First-principles data

Task: estimate the HSE06 on r2SCAN geometries result for an O atom (bonded to 1 In, 1 Ga and 1 Zn; 2.74 Å from the defect) at an O vacancy holding one H (charge -1; as H on metal; the missing O was bonded to 1 In, 1 Ga and 1 Zn; nearest metals Zn at 1.5 Å, In at 2.1 Å, Ga at 2.5 Å, Zn at 3.3 Å and Zn at 3.4 Å) in a-InGaZnO (In:Ga:Zn = 5:1:3) (remark: such values missed their lab check; a learned potential made the glass; it may ionize in a larger cell; metals trap two of the electrons, and in HSE06 such forms are almost never as stable as charge +1).
Answer: ¹⁷O quadrupolar coupling constant C_Q 4.72 MHz